{"compound": "Ir3Ni4Ta2Se", "space_group": "Immm", "method": "r2SCAN+rVV10", "magnetic moment per atom [μB/atom]": 0.00}
{"compound": "Co2Te3", "space_group": "R-3", "method": "r2SCAN+rVV10", "incompressibility [GPa]": 72}
{"compound": "Zn2FeEr", "space_group": "P4/nmm", "method": "DFT-r2SCAN", "mean atomic volume [Å^3/atom]": 17.7}
{"compound": "Ba2V3(PF6)F18", "space_group": "R32", "method": "DFT-HSE06", "magnetic moment per atom [μB/atom]": 0.00}